Calculated properties

When a nitrogen atom occupying an oxygen lattice site in indium gallium zinc oxide (P2/m) (with its cations ordered, on the O site with 3 In + 1 Zn neighbours at a mean 2.12 Å, net spin 0 μB at charge +5 and 1 μB at charge +4) is calculated with HISS (remark: it has rearranged away from the named sites; an unsure charge correction; this method missed its lab check), the (5+/4+) CTL above the VBM is 0.65 eV and the (5+/4+) CTL below the CBM is 3.39 eV. When Fe on C's site in C (Fd-3m) (net spin 1 μB at charge +1 and 0 μB at charge 0) is calculated with r2SCAN (remark: one charge would lose its carrier to a band; this method missed its lab check), the (+/0) CTL above the VBM is -0.05 eV and the donor ionization energy (+/0) is 4.41 eV. When a vacancy of Se in free-standing monolayer PdSe2 (pentagonal) is calculated with dielectric-dependent range-separated hybrid r2SCAN (remark: such values missed their lab check), the (+/0) CTL above the VBM is 0.24 eV, the donor ionization energy (+/0) is 2.56 eV, the (+1/0) charge transition level relative to the vacuum level is -6.06 eV, the acceptor ionization energy (0/-) is 2.17 eV, the (0/-) CTL below the CBM is 0.64 eV and the (0/-1) charge transition level relative to the vacuum level is -4.13 eV. We ran r2SCAN+rVV10 on Sn_ad on free-standing puckered single-layer SnSe (remark: such values missed their lab check) and found that its acceptor ionization energy (0/-) is 1.18 eV, its (0/-) CTL below the CBM is 0.21 eV and its (0/-1) charge transition level relative to the vacuum level is -3.48 eV. When the nickel interstitial in β-gallia (C2/m) is calculated with r2SCAN with HSE06 band edges (remark: a lower state may be missing; less sure for a partly filled d or f shell; an unsure finite-size correction; the carriers may be the host's own; a charge may not be stable; the host's gap may be too narrow), the (4+/3+) CTL above the VBM is 0.78 eV and the (4+/3+) CTL below the CBM is 3.41 eV. We ran G0W0@r2SCAN + r2SCAN relaxation energies on Ag on Ti's site in anatase TiO2 (I41/amd) (remark: less sure for a partly filled d or f shell; the host's gap is unsure; not converged with the cell's size; not checked against measurements) and found that its (+/0) CTL above the VBM is 0.97 eV and its (2-/3-) CTL above the VBM is 2.68 eV. When interstitial O in a non-crystalline In-Ga-Zn mixed oxide (In:Ga:Zn = 1:3:6 by moles of metal) (at a site where it rests at charge 0 as a peroxide ion, with O bonded to Ga at 1.95 Å, Zn at 2.00 Å, Zn at 2.23 Å, and O bonded to In at 2.31 Å, In at 2.36 Å) is calculated with r2SCAN (remark: a learned potential made the glass; not checked against measurements, and a related check on crystals missed; one site in one model; includes a lasting rearrangement of the glass), the (0/2-) CTL above the VBM is 0.46 eV. We ran HSE06 on the iron interstitial in cubic indium(III) phosphide (F-43m) (remark: a lower state may be missing; less sure for a partly filled d or f shell; this method missed its lab check) and found that its (2+/+) CTL above the VBM is 0.64 eV and its (2+/+) CTL below the CBM is 0.78 eV. We ran DD-RSH-CAM on a tantalum atom occupying an aluminum lattice site in α-aluminum trifluoride (R-3c) (remark: spin-orbit coupling matters here, and is left out; less sure for a partly filled d or f shell; the host's gap may be too wide) and found that its (2+/+) CTL above the VBM is 7.37 eV, its (2+/+) CTL below the CBM is 8.15 eV, its (+/0) CTL above the VBM is 9.96 eV, its donor ionization energy (+/0) is 5.56 eV, its acceptor ionization energy (0/-) is 13.18 eV and its (0/-) CTL below the CBM is 2.34 eV. We ran DD-RSH-CAM on a gadolinium atom occupying a silicon lattice site in beta-trisilicon tetranitride (P63/m) (remark: this method missed its lab check; 4f levels left out) and found that its acceptor ionization energy (0/-) is 1.75 eV and its (0/-) CTL below the CBM is 5.14 eV. When a ruthenium atom occupying an indium lattice site in Al1 As4 In3 (P-43m) (an ordered alloy) is calculated with HSE06 (remark: spin-orbit coupling matters here, and is left out; less sure for a partly filled d or f shell; a lower state may be missing; a charge may not be stable), the acceptor ionization energy (0/-) is 1.01 eV and the (0/-) CTL below the CBM is 0.03 eV. We ran HSE06 on oxygen vacancy in free-standing single-layer SnO (remark: such values missed their lab check) and found that its (+/0) CTL above the VBM is 1.57 eV, its donor ionization energy (+/0) is 2.42 eV, its (+1/0) charge transition level relative to the vacuum level is -4.53 eV, its acceptor ionization energy (0/-) is 3.26 eV, its (0/-) CTL below the CBM is 0.73 eV and its (0/-1) charge transition level relative to the vacuum level is -2.84 eV. We ran G0W0@r2SCAN + r2SCAN relaxation energies on an antimony atom occupying a hafnium lattice site in hafnium zirconate (P21) (an ordered alloy) (remark: the host's gap may be too narrow; not converged with the cell's size; not checked against measurements) and found that its (+/-) CTL above the VBM is 3.24 eV. When interstitial Al in WO3 (P21/c) is calculated with HSE06 (remark: a lower state may be missing; a less sure level; may be too deep; the host's gap is unsure; this method missed its lab check), the (3+/2+) CTL above the VBM is 2.96 eV and the (3+/2+) CTL below the CBM is 0.14 eV. When a fluorine atom occupying an oxygen lattice site neighboring the hydrogen interstitial in o-hafnium dioxide (Pca21) (in its lowest form at each charge) is calculated with r2SCAN (remark: not checked against measurements), the (0/2-) CTL above the VBM is 4.53 eV, the pressure coefficient of the energy separation from the VBM up to the (0/-2) level is 14 meV/GPa and the pressure coefficient of E_C − ε(0/-2) is -3 meV/GPa. When palladium at a substitutional site in elemental silicon-I (net spin 1 μB at charge +1 and 0 μB at charge 0) is calculated with DD-r2SCAN (remark: the spin is unsure), the (+/0) CTL above the VBM is 0.35 eV and the donor ionization energy (+/0) is 0.80 eV. As measured, Si (Fd-3m) has a defect level above the valence band of 0.33 eV (for Pd, donor, +/0) and a defect level above the valence band of 0.32 eV (for Pd, donor, defect configuration uncertain, Hall effect or DLTS). When Y adatom defect on a suspended 1T-SnS2 monolayer is calculated with r2SCAN+rVV10 (remark: a shallow level, mostly set by the cell's size; depends on the cell's size; such values missed their lab check), the (+/0) CTL above the VBM is 1.57 eV, the donor ionization energy (+/0) is 0.38 eV and the (+1/0) charge transition level relative to the vacuum level is -5.54 eV. We ran DD-RSH-CAM on a hafnium atom occupying an aluminum lattice site in normal spinel magnesium aluminum oxide (remark: spin-orbit coupling matters here, and is left out; less sure for a partly filled d or f shell; a lower state may be missing; the host's gap may be too wide; this method missed its lab check) and found that its (+/0) CTL above the VBM is 7.76 eV, its donor ionization energy (+/0) is 1.47 eV, its acceptor ionization energy (0/-) is 8.46 eV and its (0/-) CTL below the CBM is 0.78 eV. We ran r2SCAN on the nitrogen vacancy in wurtzite aluminium nitride (net spin 1 μB at charge 0 and 0 μB at charge -1) (remark: the spin is unsure; this method missed its lab check) and found that its acceptor ionization energy (0/-) is 4.29 eV and its (0/-) CTL below the CBM is 0.61 eV. We ran DD-RSH-CAM + a hydrogenic model with r2SCAN's band mass on an arsenic atom occupying a silicon lattice site in 4H-carborundum (on the 2a site with 4 C neighbours at a mean 1.88 Å) (remark: this method missed its lab check) and found that its (+/0) CTL above the VBM is 3.29 eV and its donor ionization energy (+/0) is 0.05 eV. Measurements on SiC (4H, P63mc) find a defect level below the conduction band of 67 meV, or 0.067 eV (for As, donor, hexagonal site, Hall effect) and a defect level below the conduction band of 127 meV, or 0.127 eV (for As, donor, cubic site). When Ge on Al's site next to interstitial H in alpha-Al2O3 (R-3c) (in its lowest form at each charge) is calculated with r2SCAN (remark: not checked against measurements), the acceptor ionization energy (0/-) is 4.94 eV, the pressure coefficient of the energy separation from the VBM up to the (0/-1) level is 37 meV/GPa and the pressure coefficient of E_C − ε(0/-1) is 13 meV/GPa. When Ti adatom defect on a suspended 1T-PtS2 monolayer is calculated with r2SCAN+rVV10 (remark: the same atoms are lower as another defect; one charge is never the lowest in HSE06 (negative U); such values missed their lab check), the (+/0) CTL above the VBM is 0.24 eV, the donor ionization energy (+/0) is 1.82 eV and the (+1/0) charge transition level relative to the vacuum level is -6.44 eV. We ran r2SCAN with HSE06 band edges on Ni on Zr's site in monoclinic ZrO2 (P21/c) (remark: less sure for a partly filled d or f shell; the host's gap may be too narrow; this method missed its lab check) and found that its (2-/3-) CTL above the VBM is 4.89 eV and its (2-/3-) CTL below the CBM is 0.32 eV. When interstitial vanadium inside the layer in free-standing monolayer 2H-WS2 is calculated with dielectric-dependent range-separated hybrid r2SCAN (remark: the same atoms are lower as another defect; such values missed their lab check), the (+/0) CTL above the VBM is 0.66 eV, the donor ionization energy (+/0) is 2.27 eV, the (+1/0) charge transition level relative to the vacuum level is -5.77 eV, the acceptor ionization energy (0/-) is 1.63 eV, the (0/-) CTL below the CBM is 1.30 eV and the (0/-1) charge transition level relative to the vacuum level is -4.80 eV.